Calculated properties

- interface of hexagonal close-packed ruthenium (0001) with face-centered cubic iridium (111), the lowest in energy of 3 small samples, listed from the bottom up, strained by up to 0.3%, close-packed rows parallel, with about 25% of the atoms exchanged at random between the two interfacial planes: r2SCAN + Landauer transport (remark: this method missed its lab check on sharp joins of pure metals; the mixing is imposed, and needn't be stable) area-specific resistance 0.310 fΩ m², R̄ (incident from bottom Ru) 31.8 %, ⟨R⟩ for electrons impinging from the top Ir lead 39.5 %, areal Landauer conductance 1.150 ×10¹⁵ S/m²
- OH-terminated a-WO3 (4.1 OH/nm²) as a model for tungsten native oxide, reaction Hacac → acac* + H* (by O-H scission; Hacac = acetylacetone (enol)), cell footprint 1.46 nm², gas pressure set to 10 Pa: transition-state theory on optB88-vdW//r2SCAN+rVV10 (remark: r2SCAN+rVV10 missed its lab check on sticking probabilities; from a constrained structure, not a true saddle; one patch of a glass that a learned potential made; the product can fall back, so it assumes a further step that takes 1 s; with estimated vibrations) log10 of the net rate per site in s⁻¹ at 150 °C, ignoring competing reactions 0.2, log10 of the net rate per site in s⁻¹ at 250 °C, ignoring competing reactions -2.7, log10 of the net rate per site in s⁻¹ at 350 °C, ignoring competing reactions -4.6, log10 of the net rate per site in s⁻¹ at 450 °C, ignoring competing reactions -6.0
- ScAl7N8 in Cm, no. 8, Ti substitutional on Sc (TiSc), ordered alloy: r2SCAN with HSE06 band edges (remark: this method missed its lab check) highest stable charge state 1 e, lowest stable defect charge state -1 e
- amorphous SiO2 surface with an OH density of 4.1 nm⁻², reaction O-[C4H12NSi]* + HfCp(OMe)3 → O-Hf(C5H5)(OMe)2* + [C4H12NSi]OMe (HfCp(OMe)3 = (cyclopentadienyl)trimethoxohafnium) at a full inhibitor layer of bis(dimethylamino)dimethylsilane (bound by SiMe2(NMe2)2 + H* → SiC4H12N* + C2H7N; 2.1 per nm²), less one molecule per cell,, 1.45 nm² supercell: HSE06-D3(BJ)//r2SCAN+rVV10 (remark: not checked against measurements; one patch of a glass that a learned potential made; the reference layer relaxed to a lower form; the slab has a lower form) final-state energy with products adsorbed, relative to reactants at infinite separation -0.05 eV, reaction energy to the fully separated products, referenced to the separated reactants -0.04 eV
- gaseous AuBr, name: gold monobromide: binary-encounter-Bethe (BEB) theory on Hartree-Fock orbitals with an ωB97M-V threshold (remark: not checked against measurements; its ionization threshold is unsure; Hartree-Fock's electronic state may differ from DFT's) maximum total electron ionization cross section σ_max 10.3 Å², electron energy at the ionization cross section maximum 66 eV
- amorphous InGaZnO_x (In/Ga/Zn molar ratio 10/1/1), In atom (bonded to 6 O; to 5 O without the defect; 2.68 Å from the defect) at interstitial H (charge -1; as a hydroxyl; nearest metals Zn at 2.5 Å, In at 2.6 Å, In at 2.7 Å, In at 3.4 Å and In at 3.6 Å): r²SCAN (remark: not checked against measurements; a learned potential made the glass; it may ionize in a larger cell; metals trap two of the electrons, and in HSE06 such forms are almost never as stable as charge +1; includes a lasting rearrangement of the glass; without the cell's charged background, about 0.2 eV higher per unit of positive charge; with the core hole its sign may differ) In 1s BE shift (initial state only) vs. mean In BE of the defect-free film 0.12 eV, initial-state chemical shift of the In 1s XPS binding energy from the same atom's defect-free value 0.28 eV
- HfO2 in the orthorhombic Pbcn structure with 9.38% Ti substitution on the cation sublattice, zero external stress, random alloy modelled by one Hf29Ti3O64 SQS: r2SCAN+rVV10 average effective coordination number of Ti 5.6, mean bond length around Ti 1.966 Å, average effective coordination number of Hf 5.8, mean bond length around Hf 2.078 Å, average effective coordination number of O 2.9, mean bond length around O 2.065 Å
- COH(ads) on CoAl(110) with Al/Co termination: RPBE//rev-vdW-DF2 (remark: the same calculation in rev-vdW-DF2 missed its lab check) ΔE_form with CH4, H2O and H2 gases as the energy reference 1.57 eV
- chlorine-passivated Si(100)-2×1 surface with one chlorine atom on each dimer atom, etch step (*Si)2(*SiCl)SiCl + HF(g) → (*Si)2SiClF + *SiHCl (HF breaking the Si-Si dimer bond), 1.18 nm² surface cell: HSE06-D3(BJ)//r2SCAN+rVV10 (remark: not checked against measurements) energy of adsorption before reaction (negative = favourable) -0.13 eV, ΔE_rxn from isolated reactants to product -0.42 eV
- gas-phase reaction Hf(CH3O)(MeCp)2(CH3) → Hf(cyclo[C(CH2)CHCHCHCH])(MeCp)(CH3) + CH3OH: ωB97M-V//PBE0-D3(BJ) (remark: not checked against measurements) ΔH_298K of reaction 236.7 kJ mol⁻¹
- Si–N bond rupture upon H2SO4 attack on the silicon nitride model compound Si(NH2)3-NH2 in aqueous media, associative mechanism, 3 additional explicit waters, preformed etchant complex at 1 mol/L: r2SCAN-D4/SMD//B3LYP-D4 (remark: this method missed its lab check; the change with temperature is unreliable; ωB97M-V's Si-N barriers are far below those from measured etch rates) decadic logarithm of the Eyring–Polanyi rate per bond in s⁻¹ at 80 °C with the pre-formed etchant complex at 1 mol dm⁻³ 6.8, decadic logarithm of the Eyring–Polanyi rate per bond in s⁻¹ at 160 °C with the pre-formed etchant complex at 1 mol dm⁻³ 8.3
- the reaction Ni(CH2CHCH2)2* → Ni(CH2CHCH2)(CH2CHCH)* + H* on Al/Ni-terminated NiAl(110): harmonic transition-state theory on RPBE//rev-vdW-DF2 (remark: the reactant is unbound in this method, so this means little) log₁₀ of the forward rate constant kf (s⁻¹) at 200 °C 6.3, log₁₀ of the forward rate constant kf (s⁻¹) at 300 °C 7.5, log₁₀ of the forward rate constant kf (s⁻¹) at 400 °C 8.4
- TiAl3 in I4/mmm, no. 139, Ge diffusion by exchange with a vacancy, substituting for Al, as a complex with a vacant Al site: optB86b-vdW on r2SCAN geometries (remark: not checked against measurements) vacancy–solute binding energy, positive for attraction 0.12 eV
- rutile TiO2 with 1 Ba for Ti and 1 O vacancy in 16 formula units, lowest arrangement found, stress-free, space group P1: r2SCAN+rVV10 (remark: not checked against measurements; the rutile cell is partly reconstructed; the rutile cell can't hold a distortion that may lower it) fractional contribution of oxygen to the valence band edge 0.97, Ti weight at the conduction band minimum (CBM) 0.93, O weight at the conduction band minimum (CBM) 0.07
- Ti2CN in I41/amd, Ag migration by the vacancy mechanism, an ordered alloy, on Ti's site, paired with a vacancy of Ti: PBEsol on r2SCAN geometries (remark: the same calculation in r2SCAN missed its lab check) activation energy of diffusion at a fixed vacancy concentration 3.58 eV
- amorphous indium gallium oxide with an atomic In:Ga ratio of 3:1, In atom (bonded to 6 O; 3.64 Å from the defect) at an O vacancy holding two H (charge +2; as one H on metal and a hydroxyl; the missing O was bonded to 1 In and 2 Ga; nearest metals In at 1.8 Å, Ga at 1.8 Å, Ga at 2.7 Å, Ga at 2.9 Å and Ga at 3.5 Å): r²SCAN (remark: such values missed their lab check, which had only other elements; a learned potential made the glass) indium-115 quadrupolar coupling C_Q 222 MHz, η (EFG) 0.09
- adsorbed RuCl₄ + adsorbed Al → adsorbed RuCl₃ + adsorbed AlCl on Al-terminated RuAl(100): harmonic transition-state theory on r2SCAN+rVV10//rev-vdW-DF2 (remark: the same calculation in rev-vdW-DF2 missed its lab check on barriers; the saddle is only one stage's, and another may be higher; DFT didn't follow the whole path) log10(kf/s⁻¹) at 200 °C, per site at unit coverages 7.1, log10(kf/s⁻¹) at 300 °C, per site at unit coverages 8.1, log10(kf/s⁻¹) at 400 °C, per site at unit coverages 8.7
- a shorted capacitor of polar (Pca21) Hf0.5Zr0.5O2 (111) between Ru(0001) electrodes, 6 cation planes thick, ordered alloy, hcp Ru strained to fit the film, abrupt single-domain model, polarization counted from cubic fluorite, with 1 O removed for each outermost cation at its top interface, polarized toward the top interface: r2SCAN+rVV10 (remark: not checked against measurements; includes any change in the interface's reconstruction) uncorrected ΔE_red (stoichiometric → reduced interface, vs. O2 at 0 K) 4.40 eV per O removed
- interstitial In atom in amorphous SiOC with 9% C and no H, lowest-energy site per supercell, averaged over supercells: r²SCAN (remark: not checked against measurements; the glass is a bond-switching model; charge or spin leaves the guest in some cells) (0/+) CTL above the VBM 3.78 eV
- wurtzite AlN with Sr on 12.5% of the cation sites and Ge on 12.5% of the cation sites, stress-free, one quasi-random Al36Sr6Ge6N48 cell, single domain: HSE06 (remark: the same calculation in r2SCAN+rVV10 missed its lab check) d33 5.1 pm/V, d31 -2.2 pm/V, d15 -4.1 pm/V, d33,f piezo coefficient of a clamped thin film (c-axis direction) 3.70 pm/V
- Si–N bond rupture upon H3PO4 attack on the silicon nitride model compound SiF3-N(SiH3)2 in aqueous media, associative attack at 1 molar etchant, with 3 more water molecules included explicitly: LC-ωPBE-D3(BJ)/SMD//B3LYP-D4 (remark: this method missed its lab check; the change with temperature is unreliable; ωB97M-V's Si-N barriers are far below those from measured etch rates) log10(k_Eyring/s⁻¹) per bond at 80 °C with 1 mol/L etchant 5.7, log10(k_Eyring/s⁻¹) per bond at 160 °C with 1 mol/L etchant 5.0
- gas-phase dissociative ionization e⁻ + Sn(OH)(acac) → Sn(acac) + OH⁺ + 2 e⁻, acac: acetylacetonato: r2SCAN-D4//ωB97X-D3(BJ) (remark: not checked against measurements) 0 K thermochemical threshold energy 16.99 eV
- clean (111) surface of copper, surface Cu atom (bonded to 9 Cu, and to Br of the adsorbate; level with the adsorbate-free surface's top heavy atom; one of 10 alike) beside reacted SnBr4 (split into Br2Sn (on Cu) and 2 × Br (on Cu)), surface coverage 1.14 nm⁻²: r2SCAN+rVV10 (remark: other products may be lower) min. Cu-Cu bond distance 2.48 Å, maximum Cu–Cu bond length 2.54 Å, d(Cu–Br_ads) 2.49 Å
- reaction Ti(N(CH3)2)3(Cp)* → Ti(cyclo[CCHCHCHCH])(N(CH3)2)3* + H* on Si-terminated C54-TiSi2(111): harmonic transition-state theory on rev-vdW-DF2 (remark: this method missed its lab check on barriers; the surface itself rearranges; no saddle, as the path falls straight to the products) log₁₀ of the forward rate constant kf (s⁻¹) at 200 °C 2.6, log₁₀ of the forward rate constant kf (s⁻¹) at 300 °C 4.2, log₁₀ of the forward rate constant kf (s⁻¹) at 400 °C 5.4, lg(k_rev/s⁻¹) at 300 °C, site-normalised, unit coverages 3.9, log10 of the probability of reaction per surface impingement from the gas at 300 °C -6.1
- CCHCHCHC* → CHCHCHC* + C* on the Al-terminated θ-CuAl2 (001) surface: RPBE//rev-vdW-DF2 (remark: not checked against measurements) reaction energy at infinite separation of the adsorbed species 0.81 eV
- the gas-phase reaction RuCp2 + Si(OH)(NH2)3 → Ru(OSi(NH2)3)Cp + CpH, second reactant: a molecular model of a silanol on nitride; surface modeled: silicon nitride: ωB97X-D3(BJ) (remark: the new group bends back onto the metal, which a surface may not allow) length of the newly formed Ru–O bond in the first product 2.01 Å, Mayer bond order of the new Ru-O bond in the first product 0.57, Hirshfeld charge of Ru in the first product 0.34 e
- GaHCl2 → GaCl2 + H (gas phase): B2GP-PLYP-D3(BJ)//ωB97X-D3(BJ) (remark: not checked against measurements) D_0 3.21 eV
- clean (110) surface of molybdenum, surface Mo atom (bonded to H and 10 Mo, and to C of the adsorbate; level with the adsorbate-free surface's top heavy atom) beside the adsorbed product of the step Et* → CH2=CH2* + H* (earlier: Et is adsorbed alone), surface coverage 0.89 nm⁻²: r2SCAN on r2SCAN+rVV10 geometries (remark: the product may have lower forms) ground-state QTAIM charge of Mo 0.13 e, QTAIM charge of Mo in the presence of the core hole, including the hole's charge -0.31 e
- amorphous indium gallium oxide with an atomic In:Ga ratio of 1:1, nearest metal to an H on metal at interstitial H (charge -1): HSE06 ΔSCF on r2SCAN geometries (remark: not checked against measurements; a learned potential made the glass; some sites include a lasting rearrangement of the glass; most sites probably have a lower form) 1-sigma scatter of the Ga 2p core-electron binding energy shift (ΔCEBE) across 10 sites where the atom concerned is gallium 0.19 eV, 1-sigma scatter of the In 3d core-electron binding energy shift (ΔCEBE) across 6 sites where the atom concerned is indium 0.37 eV
- amorphous InGaZnO_x (In/Ga/Zn molar ratio 4/1/1), In atom (neighbours O at 2.13, 2.17, 2.18, 2.23, 2.24 and 2.30 Å; nearest metal In at 3.17 Å), pristine structure from quench run 2: r2SCAN ΔSCF (remark: not checked against measurements; a learned potential made the glass) core-electron binding energy shift ΔCEBE of In 3d from the In mean in the defect-free film 0.03 eV
- reaction H2O2 + Ga(OH)2(OGaF2(H2O))(H2O) → GaF2(OOH)(H2O) + Ga(OH)3(H2O) in water, un-ionized molecules at 1 M in pure water, without explicit solvation: PBE0-D3(BJ)/SMD//B3LYP-D4 (remark: checked against only a few measurements) ΔG at 25 °C 58.4 kJ mol⁻¹
- monoclinic (P21/c) ZrO2 with Si on 3.12% of the cation sites and uncompensated vacancies on 3.12% of the O sites, stress-free, one quasi-random Zr31SiO62 cell: HSE06 on r2SCAN+rVV10 geometries (remark: not checked against measurements) energy above the polar orthorhombic phase (Pca2_1) -59.6 meV per formula unit